Calculations on the reaction O-H* + HfCpCl3 → O-Hf(C5H5)Cl2* + HCl (HfCpCl3 = trichloro(cyclopentadienyl)hafnium) at a full inhibitor layer of (dimethylamino)trimethylsilane (bound by SiMe3(NMe2) + H* → SiC3H9* + C2H7N; 2.8 per nm²), less one molecule per cell, on amorphous SiO2 with 4.1 OH per nm² (1.45 nm² cell, gas at 10 Pa) with transition-state theory on HSE06-D3(BJ)//r2SCAN+rVV10 (remark: not checked against measurements; one patch of a glass that a learned potential made; the slab has a lower form; with estimated vibrations) yield a base-10 logarithm of the per-site net rate in s⁻¹ at 150 °C, assuming no competing reactions of -1.1, a base-10 logarithm of the per-site net rate in s⁻¹ at 250 °C, assuming no competing reactions of -1.2 and a base-10 logarithm of the per-site net rate in s⁻¹ at 350 °C, assuming no competing reactions of -1.3.